{"compound": "Mg3Zn4O7", "space_group": "Imm2", "system": "La substituting for Mg (site 2 of 2), 1 in 6", "method": "r²SCAN+SOC", "remark": "doubtful: it includes the strain energy of another functional's geometry", "substitution energy [eV]": 0.34}
{"compound": "LiNbO3-type ZnGeO₃", "space_group": "R3c", "system": "substitutional tantalum impurity at the germanium site, substituted fraction x = 1/8", "method": "DFT (PBEsol)", "substitution energy [eV]": -2.69}
{"compound": "Ta₂Ru₅Al₃", "space_group": "P1̄", "system": "substitutional mercury impurity at the aluminum site (site 1 of 2), substituted fraction x = 1/9", "method": "DFT (PBEsol)", "substitution energy [eV]": 3.02}
{"compound": "AcCd₂BiO₆", "space_group": "R3", "system": "substitutional silver impurity at the cadmium site (site 2 of 2), substituted fraction x = 1/6", "method": "r²SCAN+D3(BJ)", "substitution energy [eV]": 2.99}
{"compound": "Au₅Ag₅Sn₂", "space_group": "C2/m", "system": "substitutional cadmium impurity at the gold site (next to 7 Ag, 3 Au and 2 Sn), substituted fraction x = 1/15", "method": "r²SCAN+SOC", "remark": "doubtful: it includes the strain energy of another functional's geometry", "substitution energy [eV]": -0.05}
{"compound": "FeSi2", "space_group": "Cmce", "system": "Ti substituting for Fe (site 2 of 2), 1 in 8", "method": "DFT (PBEsol)", "substitution energy [eV]": 2.34}
{"compound": "Cu2GeS3", "space_group": "Imm2", "system": "Pb substituting for Cu, 1 in 10", "method": "r²SCAN+rVV10", "substitution energy [eV]": 1.27}
{"compound": "Na₅MoNO₄", "space_group": "Cmcm", "system": "substitutional carbon impurity at the nitrogen site, substituted fraction x = 1/4", "method": "HSE06 hybrid DFT", "substitution energy [eV]": 3.86}
{"compound": "Hg5ZnS3Se3", "space_group": "P3m1", "system": "I substituting for Se (site 1 of 3), 1 in 9", "method": "optB86b-vdW", "remark": "doubtful: it includes the strain energy of another functional's geometry", "substitution energy [eV]": -0.26}
{"compound": "Sr2As", "space_group": "I4/mmm", "system": "Bi substituting for As, 1 in 10", "method": "PET-OMat-S (machine-learned potential)", "substitution energy [eV]": 0.51}
{"compound": "Pd6SnBi2", "space_group": "Cm", "system": "Sb substituting for Sn, 1 in 4", "method": "PET-OMat-S (machine-learned potential)", "substitution energy [eV]": 0.39}
{"compound": "ScV₄Al₈", "space_group": "I4/mmm", "system": "substitutional gallium impurity at the aluminum site (10-fold site), substituted fraction x = 1/16", "method": "rev-vdW-DF2", "remark": "doubtful: it includes the strain energy of another functional's geometry", "substitution energy [eV]": -0.03}
{"compound": "Sc4Ge2O", "space_group": "I4/mmm", "system": "Sb substituting for Ge, 1 in 10", "method": "PET-MAD-S 1.6 (machine-learned potential)", "substitution energy [eV]": -0.11}
{"compound": "NiWO4", "space_group": "P2/c", "system": "Li substituting for Ni, 1 in 4", "method": "r²SCAN+rVV10", "remark": "not the ground state", "substitution energy [eV]": -0.62}
{"compound": "ScCo₃B₂", "space_group": "P6/mmm", "system": "substitutional tantalum impurity at the scandium site, substituted fraction x = 1/6", "method": "DFT (PBEsol)", "substitution energy [eV]": 0.69}
{"compound": "CaY₂Au₂CuIn₃", "space_group": "Cm", "system": "substitutional platinum impurity at the gold site, substituted fraction x = 1/6", "method": "r2SCAN meta-GGA", "substitution energy [eV]": -0.68}
{"compound": "ordered In₀.₇₅Ga₀.₂₅P", "space_group": "P4̄m2", "system": "substitutional germanium impurity at the gallium site, substituted fraction x = 1/4", "method": "HSE06 hybrid DFT", "remark": "doubtful: it includes the strain energy of another functional's geometry", "substitution energy [eV]": 1.70}
{"compound": "CdZn4S4Se", "space_group": "I-4m2", "system": "Br substituting for Se, 1 in 5", "method": "optPBE-vdW", "remark": "doubtful: it includes the strain energy of another functional's geometry", "substitution energy [eV]": 0.85}
{"compound": "Pt₂BiSe₃", "space_group": "R3̄m", "system": "substitutional lead impurity at the bismuth site, substituted fraction x = 1/4", "method": "OFR2", "remark": "doubtful: it includes the strain energy of another functional's geometry", "substitution energy [eV]": -0.39}
{"compound": "TiAl3-type Pd₃In", "space_group": "I4/mmm", "system": "substitutional platinum impurity at the palladium site (site 1 of 2), substituted fraction x = 1/24", "method": "PET-OMat-S (machine-learned potential)", "substitution energy [eV]": 0.16}
{"compound": "Mg₃Zr₄", "space_group": "P6₃/m", "system": "substitutional tin impurity at the magnesium site, substituted fraction x = 1/12", "method": "DFT-LDA", "remark": "doubtful: it includes the strain energy of another functional's geometry", "substitution energy [eV]": -1.11}
{"compound": "TiAu₄Zn₃", "space_group": "P4/mmm", "system": "substitutional cadmium impurity at the gold site, substituted fraction x = 1/16", "method": "PET-OMat-S (machine-learned potential)", "substitution energy [eV]": 0.50}
{"compound": "Fe3O4", "space_group": "Amm2", "system": "Ni substituting for Fe (site 1 of 2), 1 in 18", "method": "r²SCAN+rVV10", "remark": "doubtful: it includes the strain energy of another functional's geometry", "substitution energy [eV]": 0.64}
{"compound": "Ta₂RhC", "space_group": "R3̄m", "system": "substitutional vanadium impurity at the tantalum site, substituted fraction x = 1/14", "method": "mBEEF", "remark": "doubtful: it includes the strain energy of another functional's geometry", "substitution energy [eV]": 0.11}